At the r2SCAN shifted to the HSE06 gap level, YAgMo2O8 [#12] shows a refractive index n along [010] at λ = 589 nm of 2.30, a refractive index at 589 nm at 5° to the c axis of 2.32 and a RI at 589 nm (almost normal to the bc plane) of 2.42.
According to r2SCAN+U shifted to the HSE06 gap, Li3Mn2(HP2O7)(P2O7) [#1] has a refractive index at 589 nm at 38° to the c axis of 1.60, a n(589 nm) at 41° from the a axis of 1.60 and a RI at 589 nm (vibration direction 59° from b) of 1.63.
According to r2SCAN shifted to the HSE06 gap, Bi2MgHfO6 [#14] has a refractive index n along [010] at λ = 589 nm of 2.40, an index of refraction at 589 nm for light polarized perpendicular to the ab-plane of 2.42 and an index of refraction along a at a wavelength of 589 nm of 2.45.
According to r2SCAN+U shifted to the HSE06 gap, Mn3VO6 [#36] has an index of refraction along a at a wavelength of 589 nm of 2.29, a refractive index n along [010] at λ = 589 nm of 2.19 and a refractive index n in the crystallographic c direction at λ = 589 nm of 2.33.